WMoS2Se2 (Pm), neutral sulfur vacancy (site 2 of 4), pure-element reservoirs, 24-atom supercell
functional: r2SCAN+D3(BJ)
defect formation energy: 3.64 eV

niobium bismuth antimonide Nb6BiSb (Pm-3), neutral bismuth vacancy, pure-element reservoirs, 32-atom supercell
functional: DFT (r2SCAN)
defect formation energy: 4.32 eV